Computed values

Fm-3m PbF2(110) on R-3m RbHoS2(10-14), fit 2; r2SCAN+rVV10 with HSE06 band edges (remark: 4f levels left out); barrier height for holes going from the film to the substrate -2.34 eV; barrier height for electrons going from the substrate to the film -0.0643 eV
Fm-3m CaF2(111) on P42/mnm MgSb2O6(001); r2SCAN+rVV10; work of separation (WoS) 1.04 J/m²; closest atomic contact across the interface 2.05 Å; interface dipole potential -0.738 eV